First-principles data

Crystal	Space group	System	Method	Result
RuB	Immm, orthorhombic	(010) facet, 4.9 Å thick layer	r2SCAN+SOC	surface energy per unit area 3.23 J/m^2
Ta3Nb2C5	Immm, orthorhombic	V_Ta^{0} (site 1 of 2), relative to the pure elements, supercell of 50 atoms	GGA-PBEsol	energy of formation 4.50 eV